{"formula": "trirutile CoTa2O6(1 1 0) surface", "case": "top layer 2 O, then O", "xc": "r2SCAN+U", "site-projected magnetic moment of the outermost Co atoms [Bohr magnetons]": 2.56}
{"formula": "VNiSi(0 0 1) surface", "sg": "Pnma, No. 62", "case": "top layer V, then Si", "xc": "r2SCAN meta-GGA", "site-projected magnetic moment of the outermost V atoms [Bohr magnetons]": 2.00}
{"formula": "KNaGdNbO5", "sg": "P4/nmm", "case": "(101) surface, ending in half a plane of Na over 2 O", "xc": "r2SCAN meta-GGA", "site-projected magnetic moment of the outermost Gd atoms [Bohr magnetons]": 6.84}
{"formula": "Na2CuCrF7", "sg": "Pnma", "case": "(110) surface, ending in half a plane of F over F, F, 2 F, 2 F, Na4Cu2Cr2, 2 F, 2 F, F, F and 2 F", "xc": "r2SCAN+U", "site-projected magnetic moment of the outermost Cr atoms [Bohr magnetons]": 2.33, "site-projected magnetic moment of the outermost Cu atoms [Bohr magnetons]": 0.75}
{"formula": "SrV3O7", "sg": "Pmmn", "case": "(001) surface, ending in Sr over 2 O, O and 2 V", "xc": "r2SCAN+U", "site-projected magnetic moment of the outermost V atoms [Bohr magnetons]": 0.70}
{"formula": "Co2FeO4(1 1 0) surface", "sg": "Imma, No. 74", "case": "top layer a half layer of Co, then CoFeO4", "xc": "r2SCAN+U", "site-projected magnetic moment of the outermost Co atoms [Bohr magnetons]": 2.45, "site-projected magnetic moment of the outermost Fe atoms [Bohr magnetons]": 3.83}
{"formula": "YCoGa(0 0 1) surface", "sg": "Pnma, No. 62", "case": "top layer Y, then Ga", "xc": "r2SCAN meta-GGA", "site-projected magnetic moment of the outermost Co atoms [Bohr magnetons]": 1.05}
{"formula": "Sr2ScIrO6(2 0 -1) surface", "sg": "C2/m, No. 12", "case": "top layer a half layer of Sc, then 2 O", "xc": "r2SCAN meta-GGA", "site-projected magnetic moment of the outermost Ir atoms [Bohr magnetons]": 0.73}
{"formula": "Co(OH)2(0 0 1) surface", "sg": "C2/m, No. 12", "case": "top layer H, then O", "xc": "r2SCAN+U+rVV10", "site-projected magnetic moment of the outermost Co atoms [Bohr magnetons]": 2.64}
{"formula": "Mn2FeGe3(0 1 0) surface", "sg": "Cmmm, No. 65", "case": "top layer a half layer of FeGe, then Ge", "xc": "r2SCAN meta-GGA", "site-projected magnetic moment of the outermost Fe atoms [Bohr magnetons]": 2.50}
{"formula": "Na2VO(P2O7)", "sg": "P2_1/c, No. 14", "case": "(1 0 0) slab, top layer O (out of NaO), then Na (out of NaO) and OP", "xc": "r2SCAN+U", "site-projected magnetic moment of the outermost V atoms [Bohr magnetons]": 0.74}
{"formula": "La5Sn3(2 1 1) surface", "sg": "I4/mcm, No. 140", "case": "top layer La, then La", "xc": "r2SCAN meta-GGA", "site-projected magnetic moment of the outermost La atoms [Bohr magnetons]": 0.33}
{"formula": "Ba4ErRu3O12(1 1 -1) surface", "sg": "Cm, No. 8", "case": "top layer BaO, then BaO3", "xc": "r2SCAN meta-GGA", "remark": "4f moments left out", "site-projected magnetic moment of the outermost Ru atoms [Bohr magnetons]": 1.15}
{"formula": "CaZrRuO6(0001) surface", "sg": "P-31c, No. 163", "case": "top layer a half layer of Ca, then 3 O", "xc": "r2SCAN meta-GGA", "site-projected magnetic moment of the outermost Ru atoms [Bohr magnetons]": 0.85}
{"formula": "black dioptase (CuSiO3)", "case": "(10-11) slab, top layer Cu, then 2 O", "xc": "r2SCAN meta-GGA", "site-projected magnetic moment of the outermost Cu atoms [Bohr magnetons]": 0.52}
{"formula": "Ca2InRhO6(0 1 0) surface", "sg": "P2_1/c, No. 14", "case": "top layer O, then O", "xc": "r2SCAN meta-GGA", "site-projected magnetic moment of the outermost Rh atoms [Bohr magnetons]": 0.88}
{"formula": "Ca2RuO4(0 1 0) surface", "sg": "Pbca, No. 61", "case": "top layer O, then Ca", "xc": "r2SCAN meta-GGA", "site-projected magnetic moment of the outermost Ru atoms [Bohr magnetons]": 1.10}
{"formula": "LaCoGe2", "sg": "Cmcm", "case": "(001) surface, ending in LaCoGe2 over LaCoGe2", "xc": "r2SCAN meta-GGA", "site-projected magnetic moment of the outermost Co atoms [Bohr magnetons]": 1.86}
{"formula": "NiMnSe2(10-11) surface", "sg": "P-3m1, No. 164", "case": "top layer a half layer of Ni, then Se", "xc": "r2SCAN meta-GGA", "site-projected magnetic moment of the outermost Ni atoms [Bohr magnetons]": 0.94, "site-projected magnetic moment of the outermost Mn atoms [Bohr magnetons]": 4.09}
{"formula": "Sr2Rh3Ir(01-12) surface", "sg": "R-3m, No. 166", "case": "top layer a half layer of Rh, then Sr", "xc": "r2SCAN meta-GGA", "site-projected magnetic moment of the outermost Ir atoms [Bohr magnetons]": 0.08}
{"formula": "K2Fe(SO4)F3(1 1 0) surface", "sg": "Pbcn, No. 60", "case": "top layer a half layer of O, then K", "xc": "r2SCAN+U", "site-projected magnetic moment of the outermost Fe atoms [Bohr magnetons]": 4.01}
{"formula": "Cr2GeC MAX phase(10-10) surface", "sg": "P6_3/mmc, No. 194", "case": "top layer Ge (out of Cr2Ge), then 2 Cr (out of Cr2Ge) and 2 C", "xc": "r2SCAN meta-GGA", "site-projected magnetic moment of the outermost Cr atoms [Bohr magnetons]": 2.37}
{"formula": "KCoP3O9(11-20) surface", "sg": "P-6c2, No. 188", "case": "top layer 2 O (out of 5 O), then a half layer of P2O4, O, P, 3 O (out of 5 O) and P", "xc": "r2SCAN+U", "site-projected magnetic moment of the outermost Co atoms [Bohr magnetons]": 2.53}
{"formula": "MnSn4Te5(1 0 0) surface", "sg": "I4, No. 79", "case": "top layer Te, then Sn", "xc": "r2SCAN+rVV10", "site-projected magnetic moment of the outermost Mn atoms [Bohr magnetons]": 4.41}